Computed values

PET-OMAD-S+D3(BJ) (machine-learned potential) run on TlNa4Cl5 (Immm) finished: G_Hill = 13.72 GPa, aggregate Young's modulus Y (VRH) = 35.40 GPa, Poisson's ratio (Voigt–Reuss–Hill average) = 0.290, polycrystalline longitudinal elastic wave velocity vl = 3.691 km s⁻¹, transverse acoustic velocity vT in polycrystalline form = 2.007 km s⁻¹, Debye temperature ΘD from the average sound velocity = 234.1 K
SevenNet-0 (machine-learned potential) run on Ta8Pt (I4/mmm) finished: G_Hill = 19.54 GPa, aggregate Young's modulus Y (VRH) = 56.89 GPa, elastic stiffness c11 = 248.1 GPa, elastic stiffness c12 = 191.9 GPa, elastic stiffness c13 = 198.2 GPa, elastic stiffness c33 = 244.6 GPa
MACE-MPA-0 (machine-learned potential) run on W2IrPt (Pmmm) finished: G_Hill = 193.2 GPa, aggregate Young's modulus Y (VRH) = 488.5 GPa, Poisson's ratio (Voigt–Reuss–Hill average) = 0.264, polycrystalline longitudinal elastic wave velocity vl = 5.429 km s⁻¹, transverse acoustic velocity vT in polycrystalline form = 3.074 km s⁻¹, Debye temperature ΘD from the average sound velocity = 409.7 K
MACE-MPA-0 (machine-learned potential) run on HfTa2N (Cmc21) (remark: doubtful: it relaxed to a cell whose proportions differ from the given one's by over 8%) finished: G_Hill = 73.59 GPa, aggregate Young's modulus Y (VRH) = 198.6 GPa, Poisson's ratio (Voigt–Reuss–Hill average) = 0.350, polycrystalline longitudinal elastic wave velocity vl = 4.651 km s⁻¹, transverse acoustic velocity vT in polycrystalline form = 2.237 km s⁻¹, Debye temperature ΘD from the average sound velocity = 299.3 K
PET-OMat-S (machine-learned potential) run on Ti3Pd4 (I4/mmm) (remark: doubtful: the cell is unstable against strain in DFT) finished: G_Hill = 46.33 GPa, aggregate Young's modulus Y (VRH) = 125.7 GPa, elastic stiffness c11 = 172.6 GPa, elastic stiffness c12 = 143.9 GPa, elastic stiffness c13 = 119.7 GPa, elastic stiffness c33 = 198.6 GPa
DFT (PBEsol) run on Rb2CdSiTe4 (I-42m) finished: G_Hill = 9.08 GPa, aggregate Young's modulus Y (VRH) = 23.41 GPa, elastic stiffness c11 = 30.58 GPa, elastic stiffness c12 = 11.76 GPa, elastic stiffness c13 = 8.47 GPa
MACE-MPA-0 (machine-learned potential) run on SrO (P63/mmc) finished: G_Hill = 28.94 GPa, aggregate Young's modulus Y (VRH) = 75.90 GPa, E − E_rocksalt = 47.05 meV atom⁻¹, Poisson's ratio (Voigt–Reuss–Hill average) = 0.311, polycrystalline longitudinal elastic wave velocity vl = 5.085 km s⁻¹, transverse acoustic velocity vT in polycrystalline form = 2.662 km s⁻¹ [experimental value: SrO (Fm-3m): Young's modulus = 142.3 GPa (300 K, Hill average of single-crystal elastic constants), Poisson's ratio = 0.21, transverse speed of sound = 3.49 km/s (240 K, Hill average of single-crystal elastic constants); SrO (rock salt, Fm-3m): shear modulus = 58.69 GPa (single crystal, 298 K, Hill average from single-crystal constants, ultrasonic pulse), longitudinal speed of sound = 5.77 km/s (polycrystal)]
SevenNet-l3i5 (machine-learned potential) run on LiCo3C (Pm-3m) finished: G_Hill = 62.48 GPa, aggregate Young's modulus Y (VRH) = 166.7 GPa, elastic stiffness c11 = 334.4 GPa, elastic stiffness c12 = 83.59 GPa, elastic stiffness c44 = 37.60 GPa, Poisson's ratio (Voigt–Reuss–Hill average) = 0.334
PET-OMAD-S (machine-learned potential) run on HfW2Si2C5 (R3m) finished: G_Hill = 65.47 GPa, aggregate Young's modulus Y (VRH) = 177.8 GPa, elastic stiffness c11 = 319.0 GPa, elastic stiffness c12 = 138.5 GPa, elastic stiffness c13 = 142.6 GPa, elastic stiffness c33 = 401.6 GPa
PET-OMat-S (machine-learned potential) run on Co3GaVSe8 (R3m) finished: G_Hill = 34.16 GPa, aggregate Young's modulus Y (VRH) = 86.38 GPa, elastic stiffness c11 = 127.1 GPa, elastic stiffness c12 = 41.51 GPa, elastic stiffness c13 = 27.33 GPa, elastic stiffness c33 = 107.3 GPa
MACE-MPA-0 (machine-learned potential) run on Ag5Sn2 (P4/mmm) finished: G_Hill = 8.44 GPa, aggregate Young's modulus Y (VRH) = 24.15 GPa, elastic stiffness c11 = 72.26 GPa, elastic stiffness c12 = 44.34 GPa, elastic stiffness c13 = 59.16 GPa, elastic stiffness c33 = 60.69 GPa
optPBE-vdW run on HfSe2 (Pnma) finished: G_Hill = 23.73 GPa, aggregate Young's modulus Y (VRH) = 64.62 GPa, Poisson's ratio (Voigt–Reuss–Hill average) = 0.361, polycrystalline longitudinal elastic wave velocity vl = 3.536 km s⁻¹, transverse acoustic velocity vT in polycrystalline form = 1.648 km s⁻¹